Computed values

a 6-atom Fe cluster on a free monolayer of MoS2, with one top S in 16 missing, lowest form found, unreacted with the surface
functional: HSE06+D3(BJ)//r2SCAN+rVV10
remark: the same calculation in r2SCAN+rVV10 missed its lab check; each separated part has a vacancy of its own; rests on an intact structure that is metastable against reacting with the surface; the program warned about an electronic state
ΔE of fission into supported clusters of size 4 and 2: -0.46 eV

iron cluster (n = 6) on a monolayer WS2 support, lowest-energy geometry found, no chemical reaction with the support
functional: rev-vdW-DF2
remark: the same calculation in r2SCAN+rVV10 missed its lab check; rests on an intact structure that is metastable against reacting with the surface; a cluster changed between flat and heaped in this method; the flat form isn't level
ΔE of fission into supported clusters of size 4 and 2: 2.80 eV
ΔE of fission into supported clusters of size 3 and 3: 3.36 eV